First-principles data

When a nearest-neighbor Mn_Ga–Vac_Ga pair in wurtzite gallium nitride (space group P6_3mc, hexagonal) (charge +1, spin 2, about C1 symmetry, nucleus: Ga with 4 N at 1.93 to 1.97 Å, 6.1 Å from the atom with the most spin) is calculated with HSE (remark: a state with opposed spins is lower; the ground state is unsure; the isotropic part lacks core polarization), the isotropic hyperfine parameter a(⁶⁹Ga) is -23.4 MHz and the b(⁶⁹Ga) (axial hf term, A∥ = a + 2b) is 0.19 MHz.